{"formula": "Ta2W2MoRu5", "sg": "P2/m", "case": "neutral Ta vacancy, 30-atom cell, from the pure elements", "xc": "r2SCAN+SOC", "remark": "doubtful: it includes the strain energy of another functional's geometry", "formation energy [eV]": 1.82}
{"formula": "Mg₄Pd₂Sn₅", "sg": "P2/m", "case": "point defect v_Sn⁰ (site 2 of 3), 33-atom cell, from the pure elements", "xc": "PBEsol", "remark": "doubtful", "formation energy [eV]": 0.82}
{"formula": "CsMgBr₃", "sg": "P6₃/mmc", "case": "point defect v_Mg⁰, 30-atom cell, from the pure elements", "xc": "SevenNet-l3i5 (machine-learned potential)", "formation energy [eV]": 4.78}
{"formula": "SrPt3P", "sg": "Pm", "case": "neutral Sr-on-Pt antisite (12-fold site), 30-atom cell, from the pure elements", "xc": "PBEsol", "formation energy [eV]": 0.80}
{"formula": "Sr₂MgS₃", "sg": "P3̄m1", "case": "point defect v_Sr⁰, 24-atom cell, from the pure elements", "xc": "r2SCAN", "formation energy [eV]": 7.78}
{"formula": "TiAgAl₂", "sg": "I4̄m2", "case": "point defect v_Ti⁰, 36-atom cell, from the pure elements", "xc": "HSE06", "remark": "doubtful: it includes the strain energy of another functional's geometry", "formation energy [eV]": 1.32}
{"formula": "MgCd₄Hg₃S₈", "sg": "P3m1", "case": "point defect Hg_Cd⁰ (site 4 of 4), 48-atom cell, from the pure elements", "xc": "LDA", "remark": "doubtful: it includes the strain energy of another functional's geometry", "formation energy [eV]": 0.86}
{"formula": "In₂GeSiO₇", "sg": "Cm", "case": "point defect v_Si⁰, 44-atom cell, from the pure elements", "xc": "PBEsol", "remark": "doubtful: the cell isn't fully relaxed", "formation energy [eV]": 12.67}
{"formula": "ZrPd₅Ga", "sg": "P4/mmm", "case": "point defect Pd_Ga⁰, 28-atom cell, from the pure elements", "xc": "PET-MAD-S 1.6 (machine-learned potential)", "formation energy [eV]": 2.39}
{"formula": "Ti₅NbC₂N₄", "sg": "P3m1", "case": "point defect v_Ti⁰ (site 5 of 5), 48-atom cell, from the pure elements", "xc": "SG4", "remark": "doubtful: it includes the strain energy of another functional's geometry", "formation energy [eV]": 6.59}
{"formula": "LaRhSi₂", "sg": "P2₁/m", "case": "point defect Rh_Si⁰ (3-fold site), 32-atom cell, from the pure elements", "xc": "r2SCAN", "formation energy [eV]": -0.08}
{"formula": "RbLiCd₃O₄", "sg": "Cm", "case": "point defect v_O⁰ (site 1 of 4), 27-atom cell, from the pure elements", "xc": "PBEsol", "formation energy [eV]": 2.84}
{"formula": "La₃SeO₃", "sg": "R3̄", "case": "point defect v_Se⁰, 28-atom cell, from the pure elements", "xc": "r2SCAN", "formation energy [eV]": 5.01}
{"formula": "Cs₂Ag₂ZrS₃Se", "sg": "P1", "case": "point defect v_Ag⁰ (site 1 of 2), 36-atom cell, from the pure elements", "xc": "HSE06", "remark": "doubtful: it includes the strain energy of another functional's geometry", "formation energy [eV]": 1.93}
{"formula": "In₂Ga₂P₃As", "sg": "Pm", "case": "point defect Ga_P⁰ (site 3 of 6), 32-atom cell, from the pure elements", "xc": "TM", "remark": "doubtful: it includes the strain energy of another functional's geometry", "formation energy [eV]": 2.06}
{"formula": "ZnO", "sg": "Pbca", "case": "neutral O vacancy, 32-atom cell, Zn-rich", "xc": "HSE06", "remark": "doubtful: it includes the strain energy of another functional's geometry", "formation energy [eV]": 0.92}